DFT results

According to r2SCAN+SOC, monoclinic In2AlGa3P4As2 (C2, No. 5) has a CBM effective mass of 0.11 m0.

At the hybrid DFT (HSE06) level, Rb2KNaPb4Sb4 (Cm) (remark: doubtful) shows a CBM effective mass of 0.27 m0.

According to hybrid DFT (HSE06), SrHN (Cmcm) has a CBM effective mass of 0.34 m0.

According to GLLB-SC, a sheet of InSiS3 (remark: doubtful) has a CBM effective mass of 0.30 m0.

At the DFT-PBEsol level, tetragonal RbKZrCl6 (I-4, No. 82) (remark: doubtful) shows a CBM effective mass of 2.17 m0.

At the HSE12s level, tetragonal KHI2 (I4/mcm, No. 140) shows a CBM effective mass of 0.31 m0.

According to hybrid DFT (HSE06), MgPb4S4Se (Imm2) has a CBM effective mass of 0.23 m0.

At the r2SCAN+rVV10 level, monoclinic Sn2Ge2S3Se5 (Pm, No. 6) shows a CBM effective mass of 0.45 m0.

At the vdW-DF-C09 level, tetragonal SrCaO2 (I4_1/amd, No. 141) shows a CBM effective mass of 0.52 m0.

At the DFT-PBEsol level, trigonal Li2TeF6 (P-31m, No. 162) (remark: doubtful) shows a CBM effective mass of 1.37 m0.

According to LAK, tetragonal PoGa2Se4 (I4/m, No. 87) has a CBM effective mass of 0.30 m0.

According to r2SCAN+rVV10, monoclinic PdTeO3 (C2/m, No. 12) (remark: doubtful) has a CBM effective mass of 0.78 m0.

According to DFT-PBEsol, Ru2SbAsS2 (P21) has a CBM effective mass of 0.92 m0.

At the r2SCAN+rVV10 level, tetragonal FrInO2 (I-42d, No. 122) shows a CBM effective mass of 0.28 m0.

At the mTASK level, monoclinic ScIn2Ga4AlAs8 (Pm, No. 6) shows a CBM effective mass of 0.09 m0.

According to DFT-PBEsol, CdZnSiGeAs4 (I-4) has a CBM effective mass of 0.03 m0.

At the PBEsol+D3(BJ) level, a sheet of PH4Br (P4/nmm) (3 layers) (remark: doubtful) shows a CBM effective mass of 0.55 m0.

According to DFT (LDA), a sheet of monoclinic InAt3 (C2/m, No. 12) (layer count 2) (remark: doubtful) has a CBM effective mass of 0.20 m0.

According to DFT-PBEsol, monoclinic LuYO4 (Cm, No. 8) (remark: doubtful) has a CBM effective mass of 4.33 m0.

At the rVV10 level, orthorhombic Cs2LiAgBr2Cl2 (Pmm2, No. 25) shows a CBM effective mass of 0.36 m0.

At the optB88-vdW level, a sheet of monoclinic WSTe (Pm, No. 6) (layer count 2) shows a CBM effective mass of 0.42 m0.

According to rVV10, hexagonal TeAsCl (P6_3mc, No. 186) has a CBM effective mass of 0.21 m0.

According to r2SCAN+rVV10, Cr2Ga2SeS5 (Cm) has a CBM effective mass of 0.90 m0.

At the MVS level, monoclinic NaAgCd2In2S6 (Pm, No. 6) shows a CBM effective mass of 0.23 m0.